With r2SCAN, we obtain for Si3C (P-4m2) (under +1.2% of biaxial strain in the (001) plane) an average DOS within approximately ±0.4 eV of the Fermi level of 0.097 states/eV per atom.
With r2SCAN, we obtain for a neutral germanium-on-titanium antisite defect in GeSiTi (C2/c, No. 15) (simulation box of 36 atoms) an average DOS within approximately ±0.4 eV of the Fermi level of 0.386 states/eV per atom.
With r2SCAN, we obtain for In substituting for Sn in SnSi3CGe3 (Pmm2) (1 in 4) an average DOS within approximately ±0.4 eV of the Fermi level of 0.128 states/eV per atom.
Calculations on a chromium substitutional on tungsten in NbSe₂Te₂W (P6̄m2, No. 187) (1 out of 4) with rev-vdW-DF2 (remark: doubtful) yield an average DOS within approximately ±0.4 eV of the Fermi level of 0.498 states/eV per atom and a spin polarization P close to the Fermi level of -4.35 %.
Calculations on Hf₂N₆Nb₂TiZr (C2, No. 5) with PBE yield an average DOS within approximately ±0.4 eV of the Fermi level of 0.358 states/eV per atom.
With PBE, we obtain for BiGaMg₄ (R3̄m, No. 166) an average DOS within approximately ±0.4 eV of the Fermi level of 0.178 states/eV per atom.
With PBEsol, we obtain for Zn substituting for Si in Co3NiSi8 (Pm-3m) (1 in 16) an average DOS within approximately ±0.4 eV of the Fermi level of 0.357 states/eV per atom.
Calculations on In₂MgSn (Cmmm, No. 65) with r2SCAN (remark: doubtful) yield an average DOS within approximately ±0.4 eV of the Fermi level of 0.389 states/eV per atom.
Calculations on TaNbO4 (Pmmm) with PBE yield an average DOS within approximately ±0.4 eV of the Fermi level of 0.417 states/eV per atom.
Calculations on an antimony substitutional on sulfur in NbS₂Se₂W (P6̄m2, No. 187) (dopant: Sb, 25%) with SCAN yield an average DOS within approximately ±0.4 eV of the Fermi level of 0.354 states/eV per atom.
Calculations on a neutral aluminum monovacancy (next to 1 Ag and 11 Al) in AgAl₆ (C2/m, No. 12) (simulation box of 28 atoms) with AM05 yield an average DOS within approximately ±0.4 eV of the Fermi level of 0.418 states/eV per atom.
With LAK, we obtain for Ge substituting for Al (5-fold site) in BaAl4 (I4/mmm) (under +1.5% of biaxial strain in the (001) plane, 1 in 20) an average DOS within approximately ±0.4 eV of the Fermi level of 0.266 states/eV per atom.
Calculations on rhombohedral antimony (R3̄m, No. 166) with PBE yield an average DOS within approximately ±0.4 eV of the Fermi level of 0.211 states/eV per atom.
With r²SCAN+SOC, we obtain for a tantalum substitutional on titanium in FeB-type titanium monosilicide (Pnma, No. 62) (dopant: Ta, 12.5%) (remark: doubtful: the average over energy may be far from the value at the Fermi level itself, and can even change the other way) an average DOS within approximately ±0.4 eV of the Fermi level of 0.384 states/eV per atom.
Calculations on S substituting for N (next to 3 In and 3 Ti) in Ti2InN3 (P-3m1) (1 in 12) with rVV10 yield an average DOS within approximately ±0.4 eV of the Fermi level of 0.294 states/eV per atom.
With PBEsol, we obtain for a neutral tellurium monovacancy (next to 1 Pd and 2 Pt) in PdPtSe₂Te₂ (Pm, No. 6) (simulation box of 24 atoms) an average DOS within approximately ±0.4 eV of the Fermi level of 0.425 states/eV per atom.
With LAK, we obtain for LiRuSn4 (I4/mcm) an average DOS within approximately ±0.4 eV of the Fermi level of 0.323 states/eV per atom.
Calculations on N₅Ti₂V₂Zr (Immm, No. 71) with PW91 yield an average DOS within approximately ±0.4 eV of the Fermi level of 0.621 states/eV per atom.
Calculations on a vanadium substitutional on chromium in chromium tetraboride (Immm, No. 71) (dopant: V, 16.7%) with PBE yield an average DOS within approximately ±0.4 eV of the Fermi level of 0.171 states/eV per atom.
When Y (hcp, P63/mmc) is measured, the Young's modulus is 63.6 GPa. With r2SCAN, we obtain for fcc yttrium an average DOS within approximately ±0.4 eV of the Fermi level of 1.655 states/eV per atom, a polycrystalline Young's modulus (Hill) of 45.75 GPa, an elastic tensor component C11 of 50.12 GPa, an elastic tensor component C12 of 31.90 GPa and an elastic tensor component C44 of 27.31 GPa.
With r2SCAN, we obtain for a neutral aluminum monovacancy (site 4 of 4) in Al₇Cu (C2/m, No. 12) (simulation box of 24 atoms) an average DOS within approximately ±0.4 eV of the Fermi level of 0.381 states/eV per atom.
Calculations on a neutral F interstitial in TiMoS2Se2 (P3m1) (24-atom cell) with rev-vdW-DF2 yield an average DOS within approximately ±0.4 eV of the Fermi level of 0.229 states/eV per atom.
With PBE, we obtain for a neutral H interstitial in W2MoSi6 (Fmmm) (27-atom cell) an average DOS within approximately ±0.4 eV of the Fermi level of 0.153 states/eV per atom.
Calculations on a neutral C vacancy in ZrNbCN (P4/mmm) (32-atom cell) with PBEsol yield an average DOS within approximately ±0.4 eV of the Fermi level of 0.366 states/eV per atom.
With PBE, we obtain for a selenium substitutional on arsenic in As₃PSn₄ (Pm3̄m, No. 221) (1 out of 12) an average DOS within approximately ±0.4 eV of the Fermi level of 0.347 states/eV per atom.
With PBE, we obtain for a molybdenum substitutional on manganese in manganese aluminum boride MAB phase (1 out of 10) an average DOS within approximately ±0.4 eV of the Fermi level of 0.570 states/eV per atom, a spin polarization P close to the Fermi level of 23.15 %, a cell spin magnetic moment of 3.466 Bohr magnetons and a largest atomic spin magnetic moment of 0.544 Bohr magnetons.
Calculations on a neutral titanium monovacancy (site 4 of 6) in Ti₃Zr₂ (Cm, No. 8) (simulation box of 30 atoms) with r²SCAN+rVV10 yield an average DOS within approximately ±0.4 eV of the Fermi level of 1.151 states/eV per atom.
With AM05, we obtain for a neutral Si vacancy (site 2 of 4) in CoPt2NiSi4 (Pm) (32-atom cell) an average DOS within approximately ±0.4 eV of the Fermi level of 0.344 states/eV per atom.
Calculations on P substituting for C (site 4 of 5) in Al4HfZrC5 (R3m) (1 in 15) with rev-vdW-DF2 yield an average DOS within approximately ±0.4 eV of the Fermi level of 0.122 states/eV per atom.
With PBEsol, we obtain for a silver substitutional on nickel in CoNiPd (P3m1, No. 156) (dopant: Ag, 11.1%) an average DOS within approximately ±0.4 eV of the Fermi level of 1.195 states/eV per atom, a spin polarization P close to the Fermi level of -67.70 %, a cell spin magnetic moment of 24.25 Bohr magnetons and a largest atomic spin magnetic moment of 1.834 Bohr magnetons.
Calculations on a neutral Mo vacancy (site 2 of 2) in TiMoN2 (P3m1) (32-atom cell) with r²SCAN+rVV10 yield an average DOS within approximately ±0.4 eV of the Fermi level of 0.493 states/eV per atom.
With r2SCAN, we obtain for a neutral H interstitial in TaWN2 (Pmm2) (24-atom cell) an average DOS within approximately ±0.4 eV of the Fermi level of 0.384 states/eV per atom.